Ti10ZnSb5 in C2, neutral Sb vacancy (next to 10 Ti), 32-atom cell / r2SCAN (remark: doubtful: the average over energy may be far from the value at the Fermi level itself, and can even change the other way) / density of electronic states g(E) within roughly 0.4 eV on either side of the Fermi level 0.901 states/eV per atom
ZrHf3Y3LaO14 in R-3m, No. 166 / PBEsol / formation energy per atom -3.66 eV per atom
CsScS2 in R3m, (11-20) surface, 13.4 Å film / MGGAC / ionization potential 4.07 eV
ZrRh3B in Pm-3m, Ti substituting for Zr, 12.5% Ti / AM05 / calculated energy of the lowest unoccupied state relative to the highest occupied state 0.000 eV
HgCd3MgO5 in Cm, No. 8 / optPBE-vdW / calculated energy gap 0.00 eV
Fe3Pd5 in Cmmm / PET-OMat-S (machine-learned potential) / bulk modulus 96 GPa
LuPtSn in P-62m / PET-OMat-S (machine-learned potential) / volume per atom 21.2 A^3/atom
Ga3In4P2As5 in R3m, No. 160, neutral V(As) (site 4 of 5), 42 atoms per supercell / HSE06 (remark: doubtful: the moment doesn't fit the electron count, so bands are partly filled on this k-mesh) / calculated energy of the lowest unoccupied state relative to the highest occupied state 0.000 eV / cell spin magnetic moment 0.500 μ_B / largest atomic spin magnetic moment 0.068 μ_B
AgYSrSe3 in C2/m, No. 12, neutral Ar(i), 36 atoms per supercell / N12-SX / calculated widest band gap in the vicinity of the Fermi level 1.591 eV / calculated energy of the lowest unoccupied state relative to the highest occupied state 1.591 eV
Rb2TeSeS4 in P1, No. 1 / HSE06 / m_e* 0.90 mₑ
Cu3FrS2 in P-3m1, No. 164, neutral Li(i), 36 atoms per supercell / r2SCAN (remark: doubtful) / cell spin magnetic moment 0.399 μ_B / largest atomic spin magnetic moment 0.006 μ_B
AlAgPdHf in F-43m, No. 216, Pb(Al), 1-in-8 replacement / r2SCAN / energy of substitution 1.17 eV